First-principles data

Formula  Space group  Case  Method  Remark  Result
alpha-Al2O3  R-3c  vacancy of Al, charge +3, spin 2, about C1 symmetry  PBEsol on HSE06 geometries  a lower, rearranged state exists; the state is in doubt; the ground state is unsure  summed spin population Σρ(Al) -0.02 electrons; summed spin population Σρ(O) 4.02 electrons
aluminum nitride  -  C interstitial, +3 charge state, S = 1/2, near-C3v symmetry  hybrid DFT (HSE06)  this charge is never the stable one; a lower, rearranged state exists  summed spin population Σρ(Al) 0.11 electrons; summed spin population Σρ(C) 0.52 electrons; summed spin population Σρ(N) 0.38 electrons